DFT results

r2SCAN+U gives Ba2 Fe4 Nd2 O11 [Cmmm] an effective mass of electrons of 2.20 m_0.
r2SCAN+rVV10 predicts that C34H22N4O8 [P-1] has an effective mass of electrons of 17.00 m_0.